Within optB88-vdW//rev-vdW-DF2, CH2C(CH2)CH2O* dissociation to CH2C(CH2)CHO* + H* at the (10-11) surface of ruthenium (remark: not checked against measurements) is found to have a reaction energy (each species adsorbed separately) of -0.49 eV. Within optB88-vdW//rev-vdW-DF2, MoF2* dissociation to MoF* + F* at the (321) surface of molybdenum (remark: this method puts whole depositions too far uphill) is found to have a reaction energy (each species adsorbed separately) of -0.65 eV.